Task: estimate the HSEsol result for C4H10Br2CuN10 (space group No. 2) (at 8 GPa) (remark: doubtful).
Answer: m_e* 4.99 m0

Q: What does OFR2 give for RbMgCuTe2 (space group No. 119) (+2% uniaxial strain along [110])?
A: The m_e* is 0.19 m0.

Task: estimate the PBEsol result for CdAlPTe (space group No. 160).
Answer: m_e* 0.11 m0

Q: What does AK13 give for Mg2HgZn2Se5 (space group No. 160)?
A: The m_e* is 0.27 m0.